First-principles data

Within ωB97M-V//ωB97X-D3(BJ), gaseous AsFCl2 (name: dichlorofluoroarsine) is found to have a vertical ionization energy of 11.22 eV.
Within r2SCAN+rVV10//rev-vdW-DF2, the reaction MoO(acac)2(OH)* → MoO2(acac)2* + H* on Mo(110) (acac: acetylacetonate) (remark: the same calculation in rev-vdW-DF2 missed its lab check; the program warned about an electronic state) is found to have an activation barrier from the adsorbed reactant of 1.29 eV.
YNiGe (Pnma, orthorhombic) (r2SCAN structure, axes b < a < c) was studied in HSE06 + Boltzmann transport with a constant mean free path (remark: the same calculation in r2SCAN missed its lab check), where its apparent carrier density from the size of the mean Hall coefficient at 295 K equals 2.57 ×10²² cm⁻³ and its Hall mobility at 295 K per nm of mean free path equals 1.53 cm²/(V s).
Within PBEsol ΔSCF on r2SCAN+rVV10 geometries, a surface Al atom (bonded to 3 O, and to N of the adsorbate; 0.4 Å above the adsorbate-free surface's top heavy atom) beside intact adsorbed benzotriazole on bare, unpassivated (0001) surface of the α polymorph of Al2O3 (coverage 0.73 per nm²) (remark: its lab check passed, but had no case like this; its calibration, in a metal, may not carry over) is found to have a core-level Al 2p3/2 binding energy (from the vacuum level of the adsorbate-free surface, calibrated to one measured line) of 78.21 eV.
the reaction Ru(EtCp)2* + O* → Ru(cyclo[C(CHCH3)CHCHCHCH])(EtCp)* + OH* on Ru(0001) was studied in r2SCAN+rVV10//rev-vdW-DF2 (remark: this method puts whole depositions too far uphill), where its reaction energy (each species adsorbed separately) equals -1.41 eV.
Within r2SCAN, an O atom (bonded to 3 In and 1 Zn at 1.95 to 2.16 Å) in amorphous In-Zn-O with In:Zn = 1:1 (defect-free, quenched sample 3) (remark: such values missed their lab check; a learned potential made the glass; the sign means little, as η is near 1) is found to have a quadrupole coupling C_Q of ¹⁷O of 1.57 MHz and a field-gradient asymmetry η of 0.92.
S⁻ production by DEA to gas-phase ZrS2 with ZrS as the neutral fragment was studied in CCSD(T)//ωB97X-D3(BJ) (remark: not checked against measurements; a ground state's spin is unsure), where its thermochemical threshold energy at 0 K equals 3.05 eV.
Within LC-ωPBE-D3(BJ)/SMD//B3LYP-D4 with no outer waters, the aqueous conversion of [Cu(C2H4N4)(OH)(H2O)3]⁺ (square pyramidal, doublet, ligand bound by 1 ring N, protonated at ring N) to [Cu(C2H4N4)(OH)(H2O)2]⁺ (square planar, doublet, ligand bound by 1 ring N, protonated at ring N) (balanced by liquid water; ligand, in any protonation state: 3-amino-1,2,4-triazole) (remark: not checked against measurements) is found to have a standard Gibbs energy change at 25 °C of -2.4 kJ/mol.
Within PBEsol, an ordered alloy formed by replacing 1 out of every 16 Si atoms with In in Si (Fd-3m, cubic) (neutral Si15In cell of symmetry F-43m, in tension along [111], other stresses relaxed) is found to have a true tensile stress (at 1% tensile strain) of 1.07 GPa, a true tensile stress (at 2.5% tensile strain) of 2.81 GPa, a true tensile stress (at 5% tensile strain) of 6.08 GPa, a true tensile stress (at 7.5% tensile strain) of 9.38 GPa, a true tensile stress (at 10% tensile strain) of 12.4 GPa and a true tensile stress (at 12.5% tensile strain) of 14.8 GPa.
the gas-phase dissociative ionization e⁻ + MoCpH(CO) → MoH(CO)⁺ + Cp + 2 e⁻ was studied in B2GP-PLYP-D3(BJ)//ωB97X-D3(BJ) (remark: not checked against measurements), where its thermochemical threshold energy at 0 K equals 11.45 eV.
Within r2SCAN+rVV10, the reaction Zr(OCH3)3* + F* + CH3OH(g) → Zr(OCH3)4* + HF(g) at a top Zr atom (originally bonded to 6 F) on beta-ZrF4 (100) (1.54 nm² cell) (remark: not checked against measurements; a state may be metastable) is found to have a reaction energy of the ligand's uptake of 0.54 eV.
Sn-substituted tetragonal WSi2(112) (Si-terminated, one Si → Sn, site depth 2.5 Å) was studied in BEEF-vdW on rescaled rev-vdW-DF2 geometries (remark: the same calculation in rev-vdW-DF2 missed its lab check on pure metals), where its substitution energy (Sn taken from solid α-Sn, Si returned to solid Si) equals 2.51 eV and its segregation energy (from the like site 4.4 Å deep, negative if this site is favored) equals 0.29 eV.
Within r2SCAN with semicore states, an O atom (bonded to 2 In and 1 Ga at 1.92 to 2.12 Å) in a-InGaZnO4 (cooling rate 270 K/ps) (defect-free, quenched sample 8) (remark: such values missed their lab check; a learned potential made the glass) is found to have a quadrupole coupling C_Q of ¹⁷O of 5.47 MHz.
isolated Mn atom on free-standing monolayer h-BN with a tetravacancy (one N and its 3 neighbours removed) whose 6 rim sites are occupied by O (where it lands, in a periodic sheet of 68 atoms) was studied in r2SCAN+rVV10, where its highest filled level relative to the vacuum (on the atom's side) equals -3.70 eV and its lowest empty level relative to the vacuum (on the atom's side) equals -2.08 eV.
Within ωB97X-D3(BJ), the pre-reaction complex of the gas-phase protolysis NbCl5 + (CH3)3CNH2 → Nb((CH3)3CNH)Cl4 + HCl (singlet) is found to have a H-Cl distance (bond that the reaction forms) of 2.73 Å and a H-Cl Mayer bond order (bond that the reaction forms) of 0.00.
Within PBEsol (partly with r2SCAN force constants) + T-matrix and Boltzmann transport, substitutional N on the O site in β-Ga2O3 (C2/m, monoclinic) (threefold (two tetrahedral Ga neighbors) O site, charge +1, N relaxed off the site, no free-carrier scattering, 1e20 defects/cm³, averaged over directions) (remark: the same calculation in r2SCAN missed its lab check on dopants that give free carriers; the defect's scattering is probably a little low) is found to have a lattice thermal conductivity at 300 K (with only the defect's force-constant change) of 15.2 W/(m K).